Simulation summary

indium gallium oxide (amorphous, 1 In per 5 Ga), O atom (bonded to 3 Ga; 3.74 Å from the defect) at interstitial H (charge +1; as a hydroxyl; nearest metals Ga at 2.4 Å, Ga at 2.5 Å, In at 2.5 Å, Ga at 2.7 Å and Ga at 3.3 Å); DFT (r2SCAN) (remark: not checked against measurements; a learned potential made the glass; without the cell's charged background, about 0.2 eV higher per unit of positive charge; with the core hole its sign may differ); initial-state oxygen 1s core-electron binding energy minus its mean value in the film without defects 0.36 eV; initial-state ΔBE(O 1s) vs. the same atom without the defect 0.33 eV